ScRh4CuAl2 (No. 123) was studied in DFT (r2SCAN), where its atomic volume equals 13.8 Å³ per atom. Within DFT (r2SCAN), Sr4NF5 (No. 71) is found to have a hole effective mass along a of 2.0 m_e. Within DFT (r2SCAN), Cs2NaBrF6 (No. 139) is found to have an atomic volume of 19.3 Å³ per atom. Within DFT (r2SCAN), Sr2TiGeO6 (No. 225) is found to have a band-gap shift per unit pressure of 19.6 meV/GPa, a calculated band gap volume deformation potential of -3.80 eV, a calculated change in the smallest direct energy gap per unit volumetric strain of -3.80 eV and a bulk modulus B of 194 GPa. La4SiBiTe2 (No. 10) was studied in r²SCAN+rVV10, where its elastic stiffness C46 equals 19.9 GPa. Within r²SCAN+rVV10 shifted to the HSE06 gap, C14H10S5 (No. 2) is found to have a principal refractive index at 589 nm (32° from b) of 1.71, a RI at 589 nm (35° from the c axis) of 2.15 and a refractive index at 589 nm for light polarized at 24° to a of 2.28. Within r²SCAN+rVV10, Li2HgGa2Cl6 (P-1) is found to have a shortest Ga–Cl distance of 2.22 angstrom, a shortest Li–Cl distance of 2.37 angstrom and a shortest Li–Hg distance of 3.12 angstrom. PtCu6Au (No. 123) was studied in DFT (r2SCAN), where its atomic volume equals 12.7 Å³ per atom. Within r²SCAN+rVV10, C9H4OF4 (P1) is found to have a V_zz(O) of -18.7 ×10²¹ V/m², a η of the EFG at O of 0.98, an absolute value of the nuclear quadrupole coupling constant of oxygen of 11.5 MHz and a frequency of the uppermost O NQR line of 3.06 MHz. Mg3Ga8 (No. 12) was studied in DFT (r2SCAN), where its shear modulus of elasticity equals 15.3 GPa, its elastic modulus (E) equals 42.2 GPa, its lateral contraction ratio ν equals 0.38, its ρ_calc equals 5.20 g/cm^3, its bulk modulus B equals 57.4 GPa and its Ranganathan–Ostoja-Starzewski anisotropy index equals 0.98. SrZrAs2 (R3m) was studied in r²SCAN+rVV10, where its strontium 4d density of states at the Fermi energy per eV per strontium atom equals 0.11, its zirconium 4d density of states at the Fermi energy per eV per zirconium atom equals 0.21, its arsenic 4s density of states at the Fermi energy per eV per arsenic atom equals 0.001 and its arsenic 4p density of states at the Fermi energy per eV per arsenic atom equals 0.13. PtSiP (No. 4) was studied in hybrid DFT (HSE06), where its calculated bandgap energy equals 0.50 eV.